First-principles data

At the r2SCAN-D4/SMD//B3LYP-D4 level, the aqueous cleavage of the Si-N bond of the silicon-rich nitride cluster model Si(SiH3)2(NH2)-NHSiH3 by HF2⁻ (3 additional explicit water molecules, 1 M etchant, associative mechanism) (remark: this method missed its lab check) shows a Gibbs free energy of the fourth intermediate (adduct) relative to the separated reactants at 25 °C of 18.0 kJ/mol, a ΔG(TS5, Si-N breaking) at 25 °C relative to separated reactants of 20.2 kJ/mol and a ΔGPC relative to isolated reactants (T = 25 °C) of -42.2 kJ/mol.
According to LC-ωPBE-D3(BJ)/SMD//B3LYP-D4, Ge–N bond scission by HCl(aq) in the GeF3-NHGe(OH)3 cluster model of an oxidized Ge nitride surface (associative route in 1 M pre-associated etchant with 3 extra explicit solvent waters) (remark: this method missed its lab check) has a Gibbs free energy of the fourth intermediate (adduct) relative to the separated reactants at 25 °C of -47.5 kJ/mol and a ΔGPC relative to isolated reactants (T = 25 °C) of -59.4 kJ/mol.